Simulation summary

We ran r²SCAN on a two-dimensional structure of Bi2Sb4Se3Te6 (under an in-plane biaxial strain of +2%) and found that its computed direct band gap is 0.889 eV.
We ran r²SCAN on rhombohedral Mg2SnGeO6 (R3, no. 146) and found that its computed direct band gap is 3.408 eV.
We ran PBE+D3(BJ) on trigonal In6Ga6TeS2Se9 (P31m, no. 157) (+3.6% (0001) biaxial strain, out-of-plane dimension fixed) (remark: doubtful: the gap is so narrow that the bands may be crossed or inverted) and found that its computed direct band gap is 0.138 eV.
When a sheet of GeBiSbS4 is calculated with LAK, the computed direct band gap is 0.756 eV.